Within r2SCAN, Sn2CoZr6 (#189) is found to have a spin polarisation of the current, negative for the minority spin of 0.00 %, a lowest plasma frequency of any direction of 2.08 eV, a highest plasma frequency of any direction of 5.81 eV, a resistivity times mean free path of 13.1 10⁻¹⁶ Ω m², a resistivity times mean free path, along the best axis of 5.8 10⁻¹⁶ Ω m² and a resistivity times mean free path, along the worst axis of 35.1 10⁻¹⁶ Ω m².